DFT results

AlN [Fm-3m], strained +3.6% in shear between [110] and [001] / CHGNet 0.3.0 (machine-learned potential) / E(ε) − E(0) 6.975 meV per atom / shear stress 7.348 GPa
Pb5SnS5Se [P3m1], (0001) biaxial strain, ε = +2.4% / DFT-PBEsol / E(ε) − E(0) 7.150 meV per atom / mean in-plane stress σ∥ (positive = tensile) 1.822 GPa